Computed values

crystal  symmetry  case  theory  E$_{strained}$ − E$_{unstrained}$ [meV atom⁻¹]  average in-plane stress (tensile positive) [GPa]
Sn$_{2}$Si$_{3}$Ge$_{5}$  #160  -2.25% biaxial strain in (11$\bar{2}$0), no Poisson relaxation  PET-OMat-S (machine-learned potential)  11.79  -3.532
LaIr$_{3}$  #166  +0.8% (0001) biaxial strain  PBEsol  2.636  2.888